DFT results

Within r²SCAN+rVV10, a Si dangling bond (backed by two Si and one O) near the interface of Al-doped HfO2/SiO2 on Si(001) (0.5 Å into the Si from interface 1, the upper (001) face of Si against SiO2, total charge 0, reaction: Si• + H2 → Si-H + H) (remark: one path at one site in one model; the same calculation in HSE06 missed its lab check) is found to have an energy of the initial state with respect to the neutral dangling bond plus free H2 of -0.02 eV, a transition-state energy, ETS, with the bare neutral dangling bond and H2 in the gas phase as the energy zero of 0.85 eV and a ΔE(∞), reactants and products each at infinite separation of 0.99 eV.
Within r²SCAN+rVV10, an undercoordinated C atom substituting for Si in the topmost layer and bonded only to three C near the boundary between SiO2 and the polar faces of 4H-SiC (model 4) (0.9 Å into the 4H-SiC from interface 1, the Si face, (0001), of 4H-SiC against SiO2, total charge 0, reaction: C• + H2 → C-H + H) (remark: one path at one site in one model; the same calculation in HSE06 missed its lab check) is found to have an energy of the initial state with respect to the neutral dangling bond plus free H2 of 0.00 eV, a transition-state energy, ETS, with the bare neutral dangling bond and H2 in the gas phase as the energy zero of 0.55 eV, a final-state energy on the reaction path, measured from the unreacted neutral dangling bond and isolated H2 of 0.44 eV and a ΔE(∞), reactants and products each at infinite separation of 0.57 eV.
Within RPBE, a near-interface Ga dangling bond with three N back-bonds at Si3N4 on both polar faces of GaN (0.6 Å into the GaN from interface 1, the Ga face, (0001), of GaN against Si3N4, total charge 0, reaction: Ga• + H2 → Ga-H + H) (remark: one path at one site in one model; the released atom ends up bonded, not free; the H2 is bound to the site; not checked against measurements) is found to have an energy of the initial state with respect to the neutral dangling bond plus free H2 of 1.08 eV, a transition-state energy, ETS, with the bare neutral dangling bond and H2 in the gas phase as the energy zero of 1.78 eV, a final-state energy on the reaction path, measured from the unreacted neutral dangling bond and isolated H2 of 0.47 eV and a ΔE(∞), reactants and products each at infinite separation of 1.56 eV.
Within RPBE, a •N≡Ga3 center near the SiO2 interface with polar GaN surfaces (0.9 Å into the GaN from interface 2, the N face, (000-1), of GaN against SiO2, total charge 0, reaction: N• + H2 → N-H + H) (remark: one path at one site in one model; not checked against measurements) is found to have an energy of the initial state with respect to the neutral dangling bond plus free H2 of 0.20 eV, a final-state energy on the reaction path, measured from the unreacted neutral dangling bond and isolated H2 of -0.02 eV and a ΔE(∞), reactants and products each at infinite separation of -0.12 eV.
Within LC-ωPBE, a Ga dangling bond (backed by three N) near the interface of Al2SiO5 on GaN(0001) (0.9 Å into the GaN from interface 1, the Ga face, (0001), of GaN against Al2SiO5, total charge 0, reaction: Ga• + H2 → Ga-H + H) (remark: one path at one site in one model; the released atom ends up bonded, not free; not checked against measurements) is found to have an energy of the initial state with respect to the neutral dangling bond plus free H2 of 1.10 eV, a transition-state energy, ETS, with the bare neutral dangling bond and H2 in the gas phase as the energy zero of 1.61 eV and a ΔE(∞), reactants and products each at infinite separation of 1.22 eV.
a Si dangling bond (backed by two Si and one O) near the interface of HfO2 on Si(001) (0.4 Å into the Si from interface 1, the upper (001) face of Si against HfO2, total charge 0, reaction: Si• + H2 → Si-H + H) was studied in HISS (remark: one path at one site in one model; the released atom ends up bonded, not free; an end point may not be fully relaxed; the same calculation in HSE06 missed its lab check), where its energy of the initial state with respect to the neutral dangling bond plus free H2 equals 0.20 eV and its ΔE(∞), reactants and products each at infinite separation equals 0.85 eV.
a Ga dangling bond (two Sb and one O neighbours) near the interface of Al2O3 on Ga-terminated GaSb(001) (0.2 Å into the GaSb from interface 1, the upper cation-terminated (001) face of GaSb against Al2O3, total charge 0, reaction: Ga• + H2 → Ga-H + H) was studied in r²SCAN+rVV10 (remark: one path at one site in one model; the released atom ends up bonded, not free; not checked against measurements), where its energy of the initial state with respect to the neutral dangling bond plus free H2 equals 0.10 eV, its transition-state energy, ETS, with the bare neutral dangling bond and H2 in the gas phase as the energy zero equals 1.34 eV and its ΔE(∞), reactants and products each at infinite separation equals 1.70 eV.
Within LC-ωPBE, a Ge dangling bond back-bonded to three Si atoms near the SiO2/relaxed Si0.75Ge0.25(001) interface (0.5 Å into the Si0.75Ge0.25 from interface 2, total charge 0, reaction: Ge• + H2 → Ge-H + H) (remark: one path at one site in one model; the released atom ends up bonded, not free; the reactants have a lower arrangement; the same calculation in HSE06 missed its lab check) is found to have an energy of the initial state with respect to the neutral dangling bond plus free H2 of 0.84 eV.
Within HISS, a Ga dangling bond (backed by three N) near the interface of Al2O3 on Al0.25Ga0.75N(0001) (0.9 Å into the Al0.25Ga0.75N from interface 1, the Ga face, (0001), of Al0.25Ga0.75N against Al2O3, total charge 0, reaction: Ga• + H2 → Ga-H + H) (remark: one path at one site in one model; not checked against measurements) is found to have an energy of the initial state with respect to the neutral dangling bond plus free H2 of 0.86 eV, a transition-state energy, ETS, with the bare neutral dangling bond and H2 in the gas phase as the energy zero of 1.54 eV and a ΔE(∞), reactants and products each at infinite separation of 1.17 eV.
a dangling bond of O3≡Si• type near the Si(111)/SiO2 interface (4.8 Å into the amorphous SiO2 from interface 2, total charge 0, reaction: Si• + H2 → Si-H + H) was studied in r²SCAN+rVV10 (remark: one path at one site in one model; the same calculation in HSE06 missed its lab check), where its energy of the initial state with respect to the neutral dangling bond plus free H2 equals 0.01 eV, its transition-state energy, ETS, with the bare neutral dangling bond and H2 in the gas phase as the energy zero equals 0.37 eV, its final-state energy on the reaction path, measured from the unreacted neutral dangling bond and isolated H2 equals 0.21 eV and its ΔE(∞), reactants and products each at infinite separation equals 0.36 eV.
an Si2=N• dangling bond near the Si3N4/polar Al0.25Ga0.75N interfaces (1.8 Å into the amorphous Si3N4 from interface 2, the N face, (000-1), of Al0.25Ga0.75N against Si3N4, total charge 0, reaction: among the atoms of N• + H2, a step that breaks N-H and N-H and forms N-Si, N-H and Si-H) was studied in LC-ωPBE (remark: one path at one site in one model; the dangling bond's spin starts on another atom; not checked against measurements), where its energy of the initial state with respect to the neutral dangling bond plus free H2 equals -2.36 eV and its ΔE(∞), reactants and products each at infinite separation equals -0.33 eV.
Within r²SCAN+rVV10, a near-interface Ge dangling-bond defect backed by one Ge and two Si at SiO2 on relaxed Si0.5Ge0.5(001) (1.4 Å into the Si0.5Ge0.5 from interface 1, total charge 0, reaction: Ge• + H2 → Ge-H + H) (remark: one path at one site in one model; the released atom ends up bonded, not free; the same calculation in HSE06 missed its lab check) is found to have an energy of the initial state with respect to the neutral dangling bond plus free H2 of 0.09 eV, a transition-state energy, ETS, with the bare neutral dangling bond and H2 in the gas phase as the energy zero of 1.40 eV, a final-state energy on the reaction path, measured from the unreacted neutral dangling bond and isolated H2 of 0.49 eV and a ΔE(∞), reactants and products each at infinite separation of 1.54 eV.
a Si dangling bond (backed by two N and one O) near the interface of Si2N2O on Si(001) (3.4 Å into the amorphous Si2N2O from interface 2, total charge 0, reaction: Si• + H2 → Si-H + H) was studied in HISS (remark: one path at one site in one model; the released atom ends up bonded, not free; an end point may not be fully relaxed; not checked against measurements), where its energy of the initial state with respect to the neutral dangling bond plus free H2 equals 0.33 eV, its transition-state energy, ETS, with the bare neutral dangling bond and H2 in the gas phase as the energy zero equals 1.12 eV and its ΔE(∞), reactants and products each at infinite separation equals 0.72 eV.
a near-interface Ge dangling bond with three Ge back-bonds at GeO2/Ge(001) in model 2 (0.2 Å into the Ge from interface 2, total charge 0, reaction: Ge• + H2 → Ge-H + H) was studied in HISS (remark: one path at one site in one model; the released atom ends up bonded, not free; not checked against measurements), where its energy of the initial state with respect to the neutral dangling bond plus free H2 equals 0.16 eV, its transition-state energy, ETS, with the bare neutral dangling bond and H2 in the gas phase as the energy zero equals 1.53 eV, its final-state energy on the reaction path, measured from the unreacted neutral dangling bond and isolated H2 equals 0.15 eV and its ΔE(∞), reactants and products each at infinite separation equals 1.36 eV.
a Si dangling bond (backed by two Si and one O) near the interface of Al2O3 on Si(001) (0.6 Å into the Si from interface 2, the lower (001) face of Si against Al2O3, total charge 0, reaction: Si• + H2 → Si-H + H) was studied in HISS (remark: one path at one site in one model; the released atom ends up bonded, not free; the same calculation in HSE06 missed its lab check), where its energy of the initial state with respect to the neutral dangling bond plus free H2 equals 0.09 eV, its transition-state energy, ETS, with the bare neutral dangling bond and H2 in the gas phase as the energy zero equals 1.05 eV and its ΔE(∞), reactants and products each at infinite separation equals 0.95 eV.
an As dangling bond (backed by two Ga) near the interface of Al2O3 on As-terminated GaAs(001) (0.7 Å into the GaAs from interface 1, the upper As-terminated (001) face of GaAs against Al2O3, total charge 0, reaction: As• + H2 → As-H + H) was studied in r²SCAN+rVV10 (remark: one path at one site in one model; the released atom ends up bonded, not free; not checked against measurements), where its energy of the initial state with respect to the neutral dangling bond plus free H2 equals 0.10 eV and its ΔE(∞), reactants and products each at infinite separation equals 1.76 eV.
Within r²SCAN+rVV10, a Ge dangling bond (backed by two Ge and one O) near the interface of Al2O3 on Ge(001) (0.9 Å into the Ge from interface 1, the upper (001) face of Ge against Al2O3, total charge 0, reaction: Ge• + H2 → Ge-H + H) (remark: one path at one site in one model; the released atom ends up bonded, not free; not checked against measurements) is found to have an energy of the initial state with respect to the neutral dangling bond plus free H2 of -0.08 eV, a transition-state energy, ETS, with the bare neutral dangling bond and H2 in the gas phase as the energy zero of 0.57 eV and a ΔE(∞), reactants and products each at infinite separation of 1.51 eV.
Within r²SCAN+rVV10, the near-interface indium dangling bond (backed by two arsenic atoms and one oxygen atom) in a stack of HfO2 on indium-terminated InAs(001) (0.3 Å into the InAs from interface 1, the upper cation-terminated (001) face of InAs against HfO2, total charge 0, reaction: In• + H2 → In-H + H) (remark: one path at one site in one model; the released atom ends up bonded, not free; an end point may not be fully relaxed; not checked against measurements) is found to have an energy of the initial state with respect to the neutral dangling bond plus free H2 of 0.07 eV, a transition-state energy, ETS, with the bare neutral dangling bond and H2 in the gas phase as the energy zero of 1.35 eV and a ΔE(∞), reactants and products each at infinite separation of 1.98 eV.